DFT results

Compound & Symmetry & System & Functional & Result \\
\hline
CaSc$_{4}$Zn$_{5}$ & P4/mmm, tetragonal & - & mBEEF & electronic DOS in a window of about ±0.2 eV centered on the Fermi energy 0.722 states/eV per atom \\
La$_{2}$Cu$_{3}$Ge & Fmmm, orthorhombic & neutral lanthanum vacancy (next to 8 Cu and 4 Ge), calculated in a cell of 36 atoms & r2SCAN meta-GGA & electronic DOS in a window of about ±0.4 eV centered on the Fermi energy 0.598 states/eV per atom \\
Mg4La2AuAg & Amm2 & - & r2SCAN meta-GGA & calculated band-gap energy 0.00 eV \\
Ti$_{2}$NbRu$_{3}$ & P4/mmm, tetragonal & - & DFT (PBEsol) & elastic tensor component C$_{33}$ 383.9 GPa; elastic tensor component C$_{44}$ 90.87 GPa; ν$_{H}$ 0.318; speed of sound (longitudinal, polycrystalline) 6.338 km s⁻¹; speed of sound (shear waves, polycrystal) 3.274 km s⁻¹; θ$_{D}$ from elastic constants 447.0 K \\
Y$_{2}$Ni$_{2}$Sn(010) & Immm, orthorhombic & 11.1-Å-thick slab & MACE-MPA-0 (machine-learned potential) & surface energy σ 1.18 J/m² \\
Sc$_{6}$SnSe$_{5}$ & C2/m, monoclinic & neutral selenium vacancy (site 3 of 3), calculated in a cell of 36 atoms & BEEF-vdW & electronic DOS in a window of about ±0.4 eV centered on the Fermi energy 0.582 states/eV per atom \\
In$_{7}$AlP$_{4}$As$_{4}$ & Cmm2, orthorhombic & - & HISS & calculated width of the largest electronic gap close to E$_{F}$ 1.457 eV; calculated energy separation between the highest filled and lowest empty states 1.457 eV \\
K$_{4}$BeP$_{2}$(11-20) & R-3m, rhombohedral & 13.8-Å-thick slab & DFT (PBEsol) & conduction band minimum below the vacuum level 2.16 eV \\